compound & space group & functional & surface energy [J/m²] \\
\hline
orthorhombic Pm$_{2}$LaSi$_{4}$ (1 0 0) & No. 71 & r2SCAN & 1.0 \\
orthorhombic WVAsP (1 0 1) & No. 31 & r2SCAN+rVV10 & 1.9 \\
monoclinic RhNi$_{15}$Sr$_{16}$O$_{48}$ (1 1 -1) & No. 8 & r2SCAN+U & 1.1 \\
monoclinic Nb$_{2}$SeF$_{14}$ (1 0 -1) & No. 14 & r2SCAN+rVV10 & 0.1 \\